## an O vacancy with added H and F near the interface of amorphous SiO2 on amorphous InGaZnO4, 0.3 Å into the amorphous SiO2 from interface 1
HISS results
remark: one site in one model; a nearby site is lower; a lower state of another sort isn't counted; not checked against measurements
binding energy (positive if bound) relative to free H and F atoms, charge +2 before and after: 9.03 eV
E_bind (free H and F atom reference, >0 = bound), EF = E_VBM of amorphous InGaZnO4: 9.03 eV
energy gained on binding an isolated hydrogen atom and an isolated fluorine atom, Fermi level at mid-gap of amorphous InGaZnO4: 9.03 eV

## N vacancy with added H and F near the interface of Si3N4 on the polar faces of GaN, 1.2 Å into the amorphous Si3N4 from interface 1, the Ga face, (0001), of GaN against Si3N4
HISS results
remark: one site in one model; not checked against measurements
binding energy (positive if bound) relative to a free H atom and a free F atom (Fermi level at the CBM of GaN): 6.70 eV